Calculated properties

monoclinic HfO2, complex formed by a substitutional Si impurity at the Hf site and a substitutional Sc impurity at the Hf site (Si_{Hf}–Sc_{Hf}), charge -1, atom: O with 1 Si at 1.63 Å, 1 Hf at 2.04 Å and 1 Sc at 2.17 Å, 1.6 Å from the defect; r2SCAN ΔSCF (remark: such values missed their lab check); ΔE_B(O 1s) relative to the same site in the perfect lattice: 0.62 eV; O 1s core-level shift with respect to the site-averaged pristine bulk value: 0.37 eV; initial-state contribution to the O 1s core-level shift relative to the same site in the perfect crystal: 0.14 eV; core-hole screening component of the oxygen 1s XPS chemical shift vs. the same crystallographic site in the defect-free crystal: 0.48 eV
gas-phase dissociative ionization e⁻ + Hf(NMe2)3(NSi2H6) → Hf(NMe2)2(NSi2H6)⁺ (rearranged) + NMe2 + 2 e⁻; B2GP-PLYP-D3(BJ)//ωB97X-D3(BJ) (remark: not checked against measurements); thermochemical threshold E_th(0 K): 9.14 eV
In-Ga-Zn oxide (amorphous, 2:1:3 metal atomic ratio), O atom (bonded to 1 In and 3 Zn at 1.93 to 2.11 Å), non-defective cell, melt-quench realization 3; LAK on r2SCAN geometries (remark: such values missed their lab check; a learned potential made the glass); ¹⁷O quadrupolar coupling constant C_Q: 2.07 MHz
aqueous [Ge(C2O4)(H2O)], distorted trigonal pyramidal, singlet, ligand bound by 2 carboxyl O; ligand, in any protonation state: oxalate; B3LYP-D4/C-PCM with no outer waters; largest harmonic wavenumber: 3770 cm⁻¹
amorphous In-Ga oxide (In:Ga = 2:1), O atom (bonded to 3 In and 1 Ga; 3.89 Å from the defect) at an O vacancy holding one H (charge +1; as H on metal; the missing O was bonded to 2 In and 1 Ga; nearest metals In at 1.9 Å, Ga at 2.0 Å, In at 2.5 Å, In at 3.4 Å and In at 3.4 Å); DFT (r2SCAN) (remark: such values missed their lab check; a learned potential made the glass); ¹⁷O quadrupolar coupling constant C_Q: -3.26 MHz; EFG tensor asymmetry: 0.78
wurtzite AlN with Zn on 8.33% of the cation sites and Ti on 8.33% of the cation sites, (0001) film at +2% biaxial strain, one quasi-random Al40Zn4Ti4N48 cell, lowest unconstrained path found for polarization reversal in 48 formula units; DFT (r2SCAN) (remark: not checked against measurements); polarization reversal barrier: 70.3 meV per formula unit
MoO2F2* dissociation to MoO2F* + F* on NH/Mo(110) with 10.7 NH species/nm², in-plane cell area 1.12 nm²; harmonic transition-state theory on RPBE//rev-vdW-DF2 (remark: the layer rearranges into a higher form than its reference, and a lower one may exist; the barrier may be too high, as the path starts above the reactants' lowest state; may be too fast, as any rise to the separated fragments isn't counted); log10 of the forward rate coefficient in s⁻¹ at 200 °C: 3.8; log10 of the forward rate coefficient in s⁻¹ at 300 °C: 5.4; log10 of the forward rate coefficient in s⁻¹ at 400 °C: 6.5
interstitial H atom near the interface of a Si2N2O layer on Si(001), d = 0.5 Å into Si from interface 1, 1-fold Si coordination for q = +1, 1-fold for q = -1; HISS (remark: one site in one model; shallow levels aren't counted; includes a wider rearrangement of the stack); preferred charge state for a Fermi level at the Si valence-band edge: 1 e; stable charge state at the Si CBM: -1 e
ordered Hf0.5Zr0.5O2 in Pc, No. 7, complex formed by an O vacancy and a substitutional Ga impurity at the Hf site (V_{O}–Ga_{Hf}), at an O site coordinated by 2 Hf and 1 Zr (mean distance 2.11 Å), magnetic moment 1 μB in charge state -2 and 0 μB in charge state -3; hybrid DFT (HSE06) (remark: it has rearranged away from the named sites); configuration-coordinate difference ΔQ between the q = -2 and q = -3 equilibrium geometries: 3.41 amu^½ Å; maximum ionic displacement between the -2 and -3 charge states: 0.31 Å
bare Cu(111) substrate, ordered monolayer of the alcohol C10H5F17O (R-OH → RO* + ½ H2, R = 1H,1H,2H,2H-perfluorodecyl), molecules packed at 3.04 per nm², 1 to a cell; BEEF-vdW on rev-vdW-DF2 geometries (remark: this kind of calculation missed its lab check; such changes were mostly too negative); work function change upon coating: -0.08 eV
luzonite Ga3AlAs4 in P-43m, interstitial Fe, an ordered alloy, in the growth that favours it most, with chemical potentials relative to the elements of 0 eV for Fe; r2SCAN with HSE06 band edges (remark: a lower state may be missing; not checked against measurements); formation energy E_f of the defect with charge +2 for a Fermi level at the top of the valence band: 1.39 eV; formation energy E_f of the defect with charge +1 for a Fermi level at the top of the valence band: 1.52 eV; formation energy E_f of the defect with charge 0 for a Fermi level at the top of the valence band: 2.61 eV; defect formation energy E^f for a mid-gap Fermi level: 2.36 eV
cubic RuTi in Pm-3m, No. 221, Ge dissolved, rich limits from the elemental reference phases or the onset of spontaneous vacancy formation, neglecting secondary compound phases; optB86b-vdW on r2SCAN geometries (remark: the same calculation in r2SCAN missed its lab check; this route is in doubt); equilibrium activation energy Q for diffusion via Ru vacancies in the Ru-rich limit, measured from its lowest-energy site: 8.76 eV; equilibrium E_a for Ti-vacancy-assisted diffusion from the ground-state site, Ru-rich: 4.57 eV; equilibrium E_a for Ru-vacancy-assisted diffusion from the ground-state site, Ti-rich: 5.01 eV; equilibrium activation energy Q for diffusion via Ti vacancies in the Ti-rich limit, measured from its lowest-energy site: 6.94 eV
uncoated RuAl(110) substrate, ordered monolayer of the alcohol C10H5F17O (R-OH → RO* + ½ H2, R = 1H,1H,2H,2H-perfluorodecyl); rev-vdW-DF2 (remark: this kind of calculation missed its lab check; r2SCAN+rVV10's magnetism here may be an artefact); energetically most favorable coverage on a per-molecule basis (out of 2.28, 2.66 and 3.19): 3.19 molecules/nm²
*Al(CH3)3Cl → *Al(CH3)3 + *Cl on Ni2Al3(10-11) (Al-terminated); harmonic transition-state theory on RPBE//rev-vdW-DF2 (remark: the saddle has no imaginary mode on a rigid slab; an earlier saddle may be higher); log10 of the forward rate coefficient in s⁻¹ at 200 °C: 6.3; log10 of the forward rate coefficient in s⁻¹ at 300 °C: 7.2; log10 of the forward rate coefficient in s⁻¹ at 400 °C: 7.8; log10 of the site-normalized backward rate constant in s⁻¹ at unit coverages, 300 °C: 5.4
Ta_5/ZrN(100) (clean surface), energetically preferred 3D or upright adsorption geometry; r2SCAN+rVV10 (remark: the program warned about an electronic state); r_min(Ta-Ta) within the cluster: 2.62 Å; shortest bond length to surface N: 2.06 Å; q_B(cluster): 0.31 e; net Hirshfeld spin moment of the cluster: 2.0 μ_B; cluster adhesion energy referenced to the unrelaxed gas-phase cluster in its supported shape (positive means bound): 12.19 eV
pseudomorphic Si on Si0.75Ge0.25(001), Si atom (bonded to 1 H at 1.70 Å and 4 Si at 2.35 to 2.54 Å; bonded to the added H; 0.9 Å into the Si from the interface) at interstitial H (charge -1; 1.9 Å into the Si from the interface) in a stack; PBEsol ΔSCF on HSE06 geometries (remark: atoms' shifts narrowly missed their lab check; one small model of the interface; the frozen core made Si's shifts 12% too large in test molecules; includes this model's interface dipole); E_B(Si 2p) − ⟨E_B⟩(Si 2p inside defect-free Si0.75Ge0.25): -0.38 eV; Si 2p initial-state shift with respect to the average binding energy in the interior of the Si0.75Ge0.25 without the defect: -0.42 eV; Si 2p final-state shift vs. the average peak position in the interior of the pristine Si0.75Ge0.25: 0.04 eV
bare TiN (100) substrate, C atom (in C4H10Ga; bonded to 2 H, C and Ga; one of 2 alike) of the adsorbed product of the step GaEt3 → GaEt2* + Et*, adsorbed at an areal density of 0.86/nm²; PBEsol ΔSCF on r2SCAN+rVV10 geometries (remark: its lab check passed, but had no case like this; the product may have lower forms); C 1s core-level binding energy (CLBE, Fermi-level reference, aligned to one measured peak): 284.20 eV
GaN(0001) with F:Ga(top) = 3:4 after 1.9 HF per nm² have adsorbed, surface area of 1.05 nm² per cell; r2SCAN+rVV10 (remark: a rebuilt layer, which a real surface needn't reach; the polar slab has an unscreened field); average Bader charge, before surface modification, on surface Ga atoms that receive 1 added F: 1.77 e; ⟨q_Bader⟩ after modification, surface Ga coordinated by 1 added F: 1.87 e; mean bond length before surface modification of the Ga–F and Ga–N backbonds that stay unbroken (surface Ga that binds 1 of the added F atoms): 1.966 Å; mean bond length of the unbroken Ga–F and Ga–N backbonds after surface modification (surface Ga bound to 1 of the added F atoms): 1.994 Å
SiH3–H bond-breaking step SiH4* → SiH3* + H* on Si-terminated NbSi2(10-12) with 3.9 N(CH3)2 nm⁻² preadsorbed, in-plane cell area 1.53 nm²; optB88-vdW//rev-vdW-DF2 (remark: not checked against measurements; the layer rearranges into a higher form than its reference, and a lower one may exist; it may split as it lands); reaction energy for separately adsorbed reactants and products: -0.63 eV
V_N–2F complex near the HfO2/GaN(0001) interface, depth 1.5 Å in the GaN, Ga-polar (0001) face against HfO2, interface 1; hybrid DFT (HSE06) (remark: one site in one model; not checked against measurements); E_b relative to 2 free F atoms (positive if bound), at fixed charge q = 0: 9.14 eV; E_b relative to 2 free F atoms (positive if bound), at fixed charge q = -1: 8.91 eV
gaseous RhCp(C2H4)(CO), name: carbonyl(cyclopentadienyl)(ethylene)rhodium; G0W0@ωB97X-D3(BJ)//ωB97X-D3(BJ) (remark: not checked against measurements); negative of the energy of occupied level 1 relative to vacuum, counted from the highest, degenerate levels grouped: 7.5 eV; negative of the energy of occupied level 2 relative to vacuum, counted from the highest, degenerate levels grouped: 8.2 eV; negative of the energy of occupied level 3 relative to vacuum, counted from the highest, degenerate levels grouped: 9.2 eV; negative of the energy of occupied level 4 relative to vacuum, counted from the highest, degenerate levels grouped: 9.3 eV; negative of the energy of occupied level 5 relative to vacuum, counted from the highest, degenerate levels grouped: 9.4 eV; negative of the energy of occupied level 6 relative to vacuum, counted from the highest, degenerate levels grouped: 10.4 eV
Ru(0001) with a (2×2) O adlayer at quarter-monolayer coverage in hcp hollows, gain peak (mostly the C-H stretch of CH3 bonded to N; the 2nd highest in wavenumber of 3 such) in the infrared difference spectrum (after less before, reacting groups only, field normal to the surface, 20 cm-1 line width) of the step Hf(NMe2)4 → Hf(NMe2)3* + NMe2*, in-plane cell area of 1.0 nm²; r2SCAN+rVV10 (remark: such values missed their lab check in r2SCAN+rVV10; the product may have lower forms); ν̃_harm: 2829 cm⁻¹
am-Ga2O3, O atom (of a hydroxyl; neighbours Ga at 1.88 Å (which has 4 O), Ga at 1.93 Å (5 O); H at 0.979 Å; 0.98 Å from the defect) at an O vacancy holding two H (charge +2; as one H on metal and a hydroxyl; the missing O was bonded to 3 Ga; nearest metals Ga at 1.9 Å, Ga at 2.3 Å, Ga at 2.5 Å, Ga at 2.7 Å and Ga at 2.9 Å); DFT (r2SCAN) (remark: not checked against measurements; a learned potential made the glass; without the cell's charged background, about 0.2 eV higher per unit of positive charge; with the core hole its sign may differ); initial-state O 1s binding energy relative to the average for oxygen in the defect-free film: 1.27 eV; change in the atom's initial-state O 1s binding energy on introducing the defect: 1.26 eV
the aqueous cleavage of the Si-N bond of Si(NHSiH3)2(NH2)-NH2 (a cluster model of silicon nitride) by HF with H3PO4, 3 further explicit waters, etchant at 1 mol/L, its parts already together, an alternative to the lowest path found, associative path; ωB97M-V/C-PCM//B3LYP-D4 (remark: this method missed its lab check; ωB97M-V's Si-N barriers are far below those from measured etch rates); Gibbs free energy of activation ΔG‡ at 25 °C for the greatest climb from the reactants or any previously reached minimum: 39.4 kJ mol⁻¹